First-principles data

crystal, space group, functional, result
SrYCuS3, "Cmcm, #63", HSE06, electronic permittivity 5.59; refractive index 2.37; birefringence 0.150; reflectance below the gap 0.165; electronic polarisability 18.9 Å³ per formula unit
HfOSe, P213, r2SCAN, electronic permittivity 7.56; ionic permittivity 9.30; refractive index 2.75; birefringence 0.000; reflectance below the gap 0.218; electronic polarisability 8.01 Å³ per formula unit